Calculated properties

reaction 7 AlH3(N(CH3)3)(g) + Ti(CH3)Cl3(g) → Al3Ti(s) + AlH2(CH3)(g) + 3 AlH2Cl(g) + 7 N(CH3)3(g) + 13/2 H2(g)
functional: optB88-vdW//rev-vdW-DF2
remark: this method missed its lab check, putting depositions too far uphill
ΔEel for the reaction: 3.38 eV
Gibbs free energy of reaction at 200 °C and 1 bar partial pressure of each gas: -3.10 eV
Gibbs free energy of reaction at 300 °C and 1 bar partial pressure of each gas: -4.33 eV
Gibbs free energy of reaction at 400 °C and 1 bar partial pressure of each gas: -5.56 eV

reaction 2 Ni(CO)4(g) + 1/2 Si2H6(g) → Ni2Si(s) + 8 CO(g) + 3/2 H2(g)
functional: rev-vdW-DF2
remark: this method missed its lab check, putting depositions too far uphill
ΔEel for the reaction: 3.81 eV
Gibbs free energy of reaction at 200 °C and 1 bar partial pressure of each gas: -1.01 eV
Gibbs free energy of reaction at 300 °C and 1 bar partial pressure of each gas: -1.92 eV
Gibbs free energy of reaction at 400 °C and 1 bar partial pressure of each gas: -2.83 eV

reaction Ru(PhEt)(chd)(g) + 4 N2H4(g) → Ru(s) + C6H6(g) + 8 HCN(g) + 10 H2(g), PhEt: ethylbenzene, chd: 1,3-cyclohexadiene
functional: RPBE//rev-vdW-DF2
remark: this method missed its lab check, putting depositions too far uphill
ΔEel for the reaction: 7.68 eV
Gibbs free energy of reaction at 200 °C and 1 bar partial pressure of each gas: -4.50 eV
Gibbs free energy of reaction at 300 °C and 1 bar partial pressure of each gas: -6.46 eV
Gibbs free energy of reaction at 400 °C and 1 bar partial pressure of each gas: -8.46 eV

reaction Co(CO)3(NO)(g) + 9/4 SiH3Cl(g) → CoSi2(s) + 1/4 SiCl2(g) + 3 CO(g) + 7/4 HCl(g) + NH3(g) + H2O(g)
functional: RPBE//rev-vdW-DF2
remark: this method missed its lab check, putting depositions too far uphill
ΔEel for the reaction: -0.31 eV
Gibbs free energy of reaction at 200 °C and 1 bar partial pressure of each gas: -2.40 eV
Gibbs free energy of reaction at 300 °C and 1 bar partial pressure of each gas: -2.87 eV
Gibbs free energy of reaction at 400 °C and 1 bar partial pressure of each gas: -3.33 eV

reaction Ta(N(CH3)2)5(g) + 2 SiCl4(g) + 3/2 H2(g) → TaSi2(s) + 5 HCN(g) + 5 CH4(g) + 8 HCl(g)
functional: optB88-vdW//rev-vdW-DF2
remark: this method missed its lab check, putting depositions too far uphill
ΔEel for the reaction: 12.58 eV
Gibbs free energy of reaction at 200 °C and 1 bar partial pressure of each gas: 1.66 eV
Gibbs free energy of reaction at 300 °C and 1 bar partial pressure of each gas: -0.35 eV
Gibbs free energy of reaction at 400 °C and 1 bar partial pressure of each gas: -2.35 eV

the reaction Cu(dmap)2(g) + 4 AlH3(N(CH3)3)(g) → CuAl2(s) + 2 AlH2(dmap)(g) + 4 N(CH3)3(g) + 4 H2(g), dmap: 1-dimethylamino-2-propoxide
functional: rev-vdW-DF2
remark: this method missed its lab check, putting depositions too far uphill
ΔEel for the reaction: -3.49 eV
Gibbs free energy of reaction at 200 °C and 1 bar partial pressure of each gas: -6.74 eV
Gibbs free energy of reaction at 300 °C and 1 bar partial pressure of each gas: -7.37 eV
Gibbs free energy of reaction at 400 °C and 1 bar partial pressure of each gas: -8.00 eV

reaction Ir(C2H4)2Cp(g) + 5/4 CH3OH(g) → Ir(s) + 9/2 C2H4(g) + 5/4 CO(g)
functional: RPBE//rev-vdW-DF2
remark: this method missed its lab check, putting depositions too far uphill
ΔEel for the reaction: 1.02 eV
Gibbs free energy of reaction at 200 °C and 1 bar partial pressure of each gas: -1.98 eV
Gibbs free energy of reaction at 300 °C and 1 bar partial pressure of each gas: -2.54 eV
Gibbs free energy of reaction at 400 °C and 1 bar partial pressure of each gas: -3.09 eV

reaction MoO2(acac)2(g) + 1/3 (CH3)2NNH2(g) → Mo(s) + 1/3 CH3NCH2(g) + 11/3 CH3CHO(g) + 1/3 HCN(g) + 7/3 CO(g), acac: acetylacetonate
functional: rev-vdW-DF2
remark: this method missed its lab check, putting depositions too far uphill
ΔEel for the reaction: 6.47 eV
Gibbs free energy of reaction at 200 °C and 1 bar partial pressure of each gas: 1.69 eV
Gibbs free energy of reaction at 300 °C and 1 bar partial pressure of each gas: 0.79 eV
Gibbs free energy of reaction at 400 °C and 1 bar partial pressure of each gas: -0.09 eV

reaction Ir(CH2CHCH2)3(g) + 1/2 [Al(N(CH3)2)3]2(g) → IrAl(s) + 3 CH3CHCH2(g) + 3 HCN(g) + 3 CH4(g)
functional: r2SCAN+rVV10//rev-vdW-DF2
remark: this method missed its lab check, putting depositions too far uphill
ΔEel for the reaction: 1.73 eV
Gibbs free energy of reaction at 200 °C and 1 bar partial pressure of each gas: -4.70 eV
Gibbs free energy of reaction at 300 °C and 1 bar partial pressure of each gas: -5.91 eV
Gibbs free energy of reaction at 400 °C and 1 bar partial pressure of each gas: -7.11 eV

the reaction MoCl4(g) + 4 SiH3N(CH3)2(g) → MoSi2(s) + 4 HN(CH3)2(g) + 2 SiCl2(g) + 4 H2(g)
functional: r2SCAN+rVV10//rev-vdW-DF2
remark: this method missed its lab check, putting depositions too far uphill
ΔEel for the reaction: 0.20 eV
Gibbs free energy of reaction at 200 °C and 1 bar partial pressure of each gas: -2.55 eV
Gibbs free energy of reaction at 300 °C and 1 bar partial pressure of each gas: -3.12 eV
Gibbs free energy of reaction at 400 °C and 1 bar partial pressure of each gas: -3.69 eV

reaction Ta(CH3)3Cl2(g) + 5 Al(CH3)3(g) → Al3Ta(s) + 3/2 Al(CH3)2Cl(g) + 1/2 AlCl(g) + 15 CH3(g)
functional: rev-vdW-DF2
remark: this method missed its lab check, putting depositions too far uphill
ΔEel for the reaction: 25.12 eV
Gibbs free energy of reaction at 200 °C and 1 bar partial pressure of each gas: 16.90 eV
Gibbs free energy of reaction at 300 °C and 1 bar partial pressure of each gas: 15.45 eV
Gibbs free energy of reaction at 400 °C and 1 bar partial pressure of each gas: 14.03 eV

reaction 3 Ir(acac)(CO)2(g) + 5 SiH3N(CH3)2(g) → Ir3Si5(s) + 3 CH3C(O)CHCCH2(g) + 2 CH3NCH2(g) + 3 HCN(g) + 9 CO(g) + 35/2 H2(g), acac: acetylacetonate
functional: r2SCAN+rVV10//rev-vdW-DF2
remark: this method missed its lab check, putting depositions too far uphill
ΔEel for the reaction: 21.28 eV
Gibbs free energy of reaction at 200 °C and 1 bar partial pressure of each gas: 0.70 eV
Gibbs free energy of reaction at 300 °C and 1 bar partial pressure of each gas: -2.85 eV
Gibbs free energy of reaction at 400 °C and 1 bar partial pressure of each gas: -6.42 eV

reaction 6 Al(CH3CH(CH2)CH3)3(g) + Ru(CO)5(g) → RuAl6(s) + 9 CH3CH(CH3)CH3(g) + 9 CH3C(CH2)CH3(g) + 5 CO(g)
functional: optB88-vdW//rev-vdW-DF2
remark: this method missed its lab check, putting depositions too far uphill
ΔEel for the reaction: 2.04 eV
Gibbs free energy of reaction at 200 °C and 1 bar partial pressure of each gas: -9.92 eV
Gibbs free energy of reaction at 300 °C and 1 bar partial pressure of each gas: -12.25 eV
Gibbs free energy of reaction at 400 °C and 1 bar partial pressure of each gas: -14.54 eV

the reaction RhH(PF3)4(g) → Rh(s) + 4 PF3(g) + 1/2 H2(g)
functional: RPBE//rev-vdW-DF2
remark: this method missed its lab check, putting depositions too far uphill
ΔEel for the reaction: 1.55 eV
Gibbs free energy of reaction at 200 °C and 1 bar partial pressure of each gas: -1.27 eV
Gibbs free energy of reaction at 300 °C and 1 bar partial pressure of each gas: -1.80 eV
Gibbs free energy of reaction at 400 °C and 1 bar partial pressure of each gas: -2.32 eV

reaction 3 Mo(CO)6(g) + 1/3 Si3H8(g) → Mo3Si(s) + 18 CO(g) + 4/3 H2(g)
functional: RPBE//rev-vdW-DF2
remark: this method missed its lab check, putting depositions too far uphill
ΔEel for the reaction: 12.33 eV
Gibbs free energy of reaction at 200 °C and 1 bar partial pressure of each gas: 0.59 eV
Gibbs free energy of reaction at 300 °C and 1 bar partial pressure of each gas: -1.64 eV
Gibbs free energy of reaction at 400 °C and 1 bar partial pressure of each gas: -3.83 eV

the reaction Rh(s) + Al(CH3)3(g) → RhAl(s) + 3/4 C(s) + 9/4 CH4(g)
functional: optB88-vdW//rev-vdW-DF2
remark: this method missed its lab check, putting depositions too far uphill
ΔEel for the reaction: -3.25 eV
Gibbs free energy of reaction at 200 °C and 1 bar partial pressure of each gas: -3.56 eV
Gibbs free energy of reaction at 300 °C and 1 bar partial pressure of each gas: -3.63 eV
Gibbs free energy of reaction at 400 °C and 1 bar partial pressure of each gas: -3.69 eV

the reaction W(CH3)6(g) + 4 SiH3Cl(g) → WSi2(s) + 2 SiCl2(g) + 6 H2(g) + 6 CH3(g)
functional: r2SCAN+rVV10//rev-vdW-DF2
remark: this method missed its lab check, putting depositions too far uphill
ΔEel for the reaction: 8.55 eV
Gibbs free energy of reaction at 200 °C and 1 bar partial pressure of each gas: 1.84 eV
Gibbs free energy of reaction at 300 °C and 1 bar partial pressure of each gas: 0.63 eV
Gibbs free energy of reaction at 400 °C and 1 bar partial pressure of each gas: -0.59 eV

reaction TaF5(g) + 5/3 NH3(g) → TaN(s) + 1/3 N2(g) + 5 HF(g)
functional: rev-vdW-DF2
remark: this method missed its lab check, putting depositions too far uphill
ΔEel for the reaction: 4.09 eV
Gibbs free energy of reaction at 200 °C and 1 bar partial pressure of each gas: 2.39 eV
Gibbs free energy of reaction at 300 °C and 1 bar partial pressure of each gas: 2.08 eV
Gibbs free energy of reaction at 400 °C and 1 bar partial pressure of each gas: 1.76 eV

reaction 4/3 CoAl(s) + [CoCl2]2(g) → 4/3 AlCl3(s) + 10/3 Co(s)
functional: r2SCAN+rVV10//rev-vdW-DF2
remark: this method missed its lab check, putting depositions too far uphill
ΔEel for the reaction: -5.02 eV
Gibbs free energy of reaction at 200 °C and 1 bar partial pressure of each gas: -3.66 eV
Gibbs free energy of reaction at 300 °C and 1 bar partial pressure of each gas: -3.40 eV
Gibbs free energy of reaction at 400 °C and 1 bar partial pressure of each gas: -3.13 eV

the reaction 5 Al(C2H5)3(g) + 2 Ni(CH2CHCH2)2(g) → Ni2Al3(s) + 2 Al(CH2CHCH2)(C2H5)2(g) + 11 C2H4(g) + 3 C2H2(g) + 15/2 H2(g)
functional: optB88-vdW//rev-vdW-DF2
remark: this method missed its lab check, putting depositions too far uphill
ΔEel for the reaction: 11.87 eV
Gibbs free energy of reaction at 200 °C and 1 bar partial pressure of each gas: -0.44 eV
Gibbs free energy of reaction at 300 °C and 1 bar partial pressure of each gas: -2.57 eV
Gibbs free energy of reaction at 400 °C and 1 bar partial pressure of each gas: -4.70 eV

reaction 5 Al(C2H5)3(g) + TiCl4(g) → TiAl(s) + 4 Al(C2H5)2Cl(g) + 7/2 C2H4(g) + 7/2 C2H6(g)
functional: rev-vdW-DF2
remark: this method missed its lab check, putting depositions too far uphill
ΔEel for the reaction: -0.40 eV
Gibbs free energy of reaction at 200 °C and 1 bar partial pressure of each gas: -3.62 eV
Gibbs free energy of reaction at 300 °C and 1 bar partial pressure of each gas: -4.27 eV
Gibbs free energy of reaction at 400 °C and 1 bar partial pressure of each gas: -4.89 eV

reaction 7 TiSi(s) + SiH3N(CH3)2(g) → 4 TiSi2(s) + 2 TiC(s) + TiN(s) + 9/2 H2(g)
functional: RPBE//rev-vdW-DF2
remark: not checked against measurements
ΔEel for the reaction: -0.84 eV
Gibbs free energy of reaction at 200 °C and 1 bar partial pressure of each gas: -3.38 eV
Gibbs free energy of reaction at 300 °C and 1 bar partial pressure of each gas: -3.75 eV
Gibbs free energy of reaction at 400 °C and 1 bar partial pressure of each gas: -4.13 eV

reaction TiSi2(s) + SiH3N(CH3)2(g) → 2 SiC(s) + TiN(s) + Si(s) + 9/2 H2(g)
functional: RPBE//rev-vdW-DF2
remark: not checked against measurements
ΔEel for the reaction: -0.94 eV
Gibbs free energy of reaction at 200 °C and 1 bar partial pressure of each gas: -3.23 eV
Gibbs free energy of reaction at 300 °C and 1 bar partial pressure of each gas: -3.56 eV
Gibbs free energy of reaction at 400 °C and 1 bar partial pressure of each gas: -3.90 eV

reaction Co(CO)3(NO)(g) → Co(s) + 3 CO(g) + NO(g)
functional: r2SCAN+rVV10//rev-vdW-DF2
remark: this method missed its lab check, putting depositions too far uphill
ΔEel for the reaction: 3.62 eV
Gibbs free energy of reaction at 200 °C and 1 bar partial pressure of each gas: 1.41 eV
Gibbs free energy of reaction at 300 °C and 1 bar partial pressure of each gas: 1.00 eV
Gibbs free energy of reaction at 400 °C and 1 bar partial pressure of each gas: 0.59 eV

the reaction 2 Ir(EtCp)(cod)(g) + 9 Al(N(CH3)2)3(g) → Ir2Al9(s) + 27 CH3NCH2(g) + 15 C2H4(g) + 9/2 H2(g), cod: 1,5-cyclooctadiene
functional: RPBE//rev-vdW-DF2
remark: this method missed its lab check, putting depositions too far uphill
ΔEel for the reaction: 26.90 eV
Gibbs free energy of reaction at 200 °C and 1 bar partial pressure of each gas: -5.16 eV
Gibbs free energy of reaction at 300 °C and 1 bar partial pressure of each gas: -10.99 eV
Gibbs free energy of reaction at 400 °C and 1 bar partial pressure of each gas: -16.80 eV

reaction Rh(acac)3(g) → Rh(s) + 27/4 C(s) + 3 CO2(g) + 21/4 CH4(g), acac: acetylacetonate
functional: rev-vdW-DF2
remark: this method missed its lab check, putting depositions too far uphill
ΔEel for the reaction: -4.12 eV
Gibbs free energy of reaction at 200 °C and 1 bar partial pressure of each gas: -9.22 eV
Gibbs free energy of reaction at 300 °C and 1 bar partial pressure of each gas: -10.18 eV
Gibbs free energy of reaction at 400 °C and 1 bar partial pressure of each gas: -11.11 eV

reaction Ti(CH3CH(CH3)O)4(g) + 2 Al(N(CH3)2)3(g) → TiAl2(s) + 4 CH3CHCH2(g) + 2 CH3NCH2(g) + 4 HCN(g) + 4 CO(g) + 13 H2(g)
functional: r2SCAN+rVV10//rev-vdW-DF2
remark: this method missed its lab check, putting depositions too far uphill
ΔEel for the reaction: 28.31 eV
Gibbs free energy of reaction at 200 °C and 1 bar partial pressure of each gas: 8.21 eV
Gibbs free energy of reaction at 300 °C and 1 bar partial pressure of each gas: 4.79 eV
Gibbs free energy of reaction at 400 °C and 1 bar partial pressure of each gas: 1.36 eV

the reaction Ni(Me-amd)2(g) + 2 AlH(CH3)2(g) → Ni(s) + 2 Al(Me-amd)(CH3)2(g) + H2(g), Me-amd: N,N'-dimethylacetamidinate
functional: r2SCAN+rVV10//rev-vdW-DF2
remark: this method missed its lab check, putting depositions too far uphill
ΔEel for the reaction: -5.10 eV
Gibbs free energy of reaction at 200 °C and 1 bar partial pressure of each gas: -4.79 eV
Gibbs free energy of reaction at 300 °C and 1 bar partial pressure of each gas: -4.75 eV
Gibbs free energy of reaction at 400 °C and 1 bar partial pressure of each gas: -4.71 eV

reaction CoH(PF3)4(g) + SiH4(g) → CoSi(s) + 4 PF3(g) + 5/2 H2(g)
functional: RPBE//rev-vdW-DF2
remark: this method missed its lab check, putting depositions too far uphill
ΔEel for the reaction: 0.33 eV
Gibbs free energy of reaction at 200 °C and 1 bar partial pressure of each gas: -3.09 eV
Gibbs free energy of reaction at 300 °C and 1 bar partial pressure of each gas: -3.73 eV
Gibbs free energy of reaction at 400 °C and 1 bar partial pressure of each gas: -4.36 eV

reaction NiCp2(g) + 3 SiH2Cl2(g) → NiSi(s) + 2 SiCl2(g) + 5 C2H2(g) + 2 H2(g) + 2 HCl(g)
functional: optB88-vdW//rev-vdW-DF2
remark: this method missed its lab check, putting depositions too far uphill
ΔEel for the reaction: 12.68 eV
Gibbs free energy of reaction at 200 °C and 1 bar partial pressure of each gas: 7.00 eV
Gibbs free energy of reaction at 300 °C and 1 bar partial pressure of each gas: 5.94 eV
Gibbs free energy of reaction at 400 °C and 1 bar partial pressure of each gas: 4.88 eV

reaction CoH(PF3)4(g) + AlH3(N(CH3)3)(g) → CoAl(s) + N(CH3)3(g) + 4 PF3(g) + 2 H2(g)
functional: RPBE//rev-vdW-DF2
remark: this method missed its lab check, putting depositions too far uphill
ΔEel for the reaction: 0.11 eV
Gibbs free energy of reaction at 200 °C and 1 bar partial pressure of each gas: -3.66 eV
Gibbs free energy of reaction at 300 °C and 1 bar partial pressure of each gas: -4.37 eV
Gibbs free energy of reaction at 400 °C and 1 bar partial pressure of each gas: -5.08 eV

reaction Ti(CH3CH(CH3)O)4(g) + 2 SiH3CH3(g) → TiSi2(s) + 4 CH3C(CH3)O(g) + 2/3 CH3CCH(g) + 20/3 H2(g)
functional: RPBE//rev-vdW-DF2
remark: this method missed its lab check, putting depositions too far uphill
ΔEel for the reaction: 7.06 eV
Gibbs free energy of reaction at 200 °C and 1 bar partial pressure of each gas: 0.49 eV
Gibbs free energy of reaction at 300 °C and 1 bar partial pressure of each gas: -0.64 eV
Gibbs free energy of reaction at 400 °C and 1 bar partial pressure of each gas: -1.78 eV